First-principles data

magnesium metasilicate in Pbca, #61, nitrogen substituting for oxygen (NO), Wyck. 8c, x/a = 0.17, y/b = 0.2, z/c = 0.72
functional: r2SCAN with HSE06 band edges
remark: further charges may be stable
(−/0) level relative to the valence band maximum: 2.83 eV
(−/0) level's depth below the conduction band minimum: 3.94 eV

C8H12Li2N2O13 in P21/m, #11, (100) facet, terminated by 2 H, with H2O4 beneath, from the bulk band edges
functional: HSE06
ionization energy: 8.2 eV

Bi2MgO4 in C2/m, #12, antisite bismuth on the magnesium sublattice (BiMg)
functional: DD-RSH-CAM
(+/3+) level relative to the valence band maximum: 1.83 eV
(+/3+) level's depth below the conduction band minimum: 2.24 eV

monoclinic hafnium(IV) oxide, silicon substituting for hafnium complexed with the hydrogen interstitial (Si_{Hf}–H_{i})
functional: HSE06
metastable (0/+) level relative to the valence band maximum: 4.55 eV
metastable (0/+) level's depth below the conduction band minimum: 1.14 eV
metastable (−/0) level relative to the valence band maximum: 2.38 eV
metastable (−/0) level's depth below the conduction band minimum: 3.31 eV

SnBi3 in R-3m, (11-20) surface, ending in half a plane of SnBi over 2 Bi
functional: r2SCAN+rVV10
vacuum work function: 4.2 eV

BiMoO6Sc in P-31c, #163, (10-12) facet, terminated by 2 O, with O beneath
functional: r²SCAN
outward relaxation of surface O atoms relative to the slab center: -0.05 angstrom

delafossite copper indium oxide in R-3m, #166, (11-20) facet, CuInO2-terminated, with CuInO2 beneath, from the bulk band edges
functional: r²SCAN
CBM depth below vacuum: 3.7 eV

SrO2 in Pnma, (100) surface, ending in SrO2 over SrO2, from the bulk band edges
functional: r²SCAN
ionization energy: 3.9 eV

Al2Mo3O12 in Pbcn, Al on Mo's site, site 8d at 0.15 0.1 0.38
functional: r2SCAN with HSE06 band edges
remark: further charges may be stable
number of unpaired electrons in the -1 charge state: 2
number of unpaired electrons in the -2 charge state: 1
number of unpaired electrons in the -3 charge state: 0.00

BaAg2SnSeS3 in P1, interstitial H
functional: r2SCAN+rVV10 with HSE06 band edges
ZPL (h⁺ capture at q = 0): 0.62 eV
dFC (hole capture, initial charge state 0): 1.17 eV

Au2MgY in Fm-3m, #225, (111) facet, Au-terminated, with Y beneath
functional: r²SCAN
vacuum work function: 3.8 eV

NbFeSb in F-43m, (100) surface, ending in half a plane of Fe over NbSb, from the bulk band edges
functional: r²SCAN
CBM depth below vacuum: 3.3 eV

As4Cd2GeSi in I-4, #82, neutral missing arsenic atom (VAs), As-rich
functional: r2SCAN+rVV10
formation energy before relaxation: 2.95 eV

tetragonal yttrium orthotantalate in I41/a, #88, oxygen self-interstitial (O_{i}), in the growth limit that most favours this defect
functional: r2SCAN with HSE06 band edges
charge-state +2 formation energy (EF at the VB maximum): 1.14 eV
charge-state +1 formation energy (EF at the VB maximum): 1.93 eV
charge-state 0 formation energy (EF at the VB maximum): 2.87 eV
charge-state -1 formation energy (EF at the VB maximum): 5.40 eV
charge-state -2 formation energy (EF at the VB maximum): 7.72 eV

Ca6SnO8 in Fm-3m, (100) surface, ending in Ca2SnO4 over O, from the bulk band edges
functional: r²SCAN
CBM depth below vacuum: 1.3 eV

PbS3 in P21/m, #11, (001) facet, S-terminated, with S and S beneath, from the bulk band edges
functional: HSE06
CBM depth below vacuum: 4.5 eV